rutile SnO2 (space group P42/mnm)
functional: PET-OMAD-S (machine-learned potential)
remark: without LO-TO splitting
highest phonon wavenumber at q = 0 (without LO–TO splitting): 724 cm^-1
experiment: highest zone-centre phonon 776 cm⁻¹ (rutile, B2g Raman)